Computed values

1. Ba2CoCuN in P4/mmm: r2SCAN DOS within ~0.2 eV of E_F 0.453 states/eV per atom
2. SnTe3 in P4/mmm, tetragonal: LDA (VWN) (remark: doubtful) DOS within ~0.2 eV of E_F 0.528 states/eV per atom, mean Fermi speed 9.113 10⁵ m/s
3. ZrSi in Cmmm, orthorhombic, cell parameters taken from TiSi: LDA DOS within ~0.2 eV of E_F 0.318 states/eV per atom, mean Fermi speed 8.107 10⁵ m/s
4. AsS2 in P-3m1, trigonal: HSE12s DOS within ~0.2 eV of E_F 0.366 states/eV per atom